Q: What does AM05 give for cubic NbK₃S₄ (space group No. 217) (on the lattice of Tl3NbS4)?
A: The calculated smallest direct gap is 2.190 eV.

Q: What does PBEsol give for rhombohedral In₅PAs₂Sb₂ (space group No. 160) (remark: metallic, and in good metals electrons carry most of the heat; the lattice part leaves out scattering by electrons, so may be too high)?
A: The lowest optical phonon at the zone centre (negative if imaginary) is 25.72 cm⁻¹, the mean lattice thermal conductivity at 300 K is 8.431 W/(m K), the lattice thermal conductivity across the c axis at 300 K is 9.191 W/(m K) and the mean lattice thermal conductivity at 300 K with a single isotope of each element is 8.456 W/(m K).

Task: estimate the HSE06 result for Al6P3SbAs2 (space group Cm).
Answer: volume 22.6 Å³ per atom

Q: What does PET-OMat-S (machine-learned potential) give for tetragonal ZnBe₂MgS₄ (space group No. 111)?
A: The bulk modulus is 74 GPa.

Q: What does r2SCAN give for orthorhombic Sn₃Rh₃Zr₃Li₂Na (space group No. 44) (at 12 GPa)?
A: The lowest optical phonon at the zone centre (negative if imaginary) is 109.9 cm⁻¹.

Q: What does r2SCAN give for cubic LaRa₂PO₆ (space group No. 225)?
A: The calculated smallest direct gap is 4.895 eV.

Q: What does r2SCAN give for orthorhombic Zn₆Au₂CuNb₃ (space group No. 65) (-2.4% uniaxial strain along [010]) (remark: without LO-TO splitting)?
A: The highest zone-center phonon frequency is 239 cm⁻¹.

Q: What does r2SCAN give for hexagonal AuTa₄C₂As (space group No. 187)?
A: The volume is 14.5 Å³ per atom.